Q: What does HSE06//r²SCAN+rVV10 give for the removal of one surface atom as SiH3(g) on initially clean Si(111)-(2×2) adatom–rest-atom surface after adsorption of 15.6 H atoms per nm² (A = 1.53 nm² per surface cell) (remark: not checked against measurements; a rebuilt layer, which a real surface needn't reach; an upper bound)?
A: The ΔE_rem (minimum over sites found, any ligands supplied by the surface) is 2.67 eV.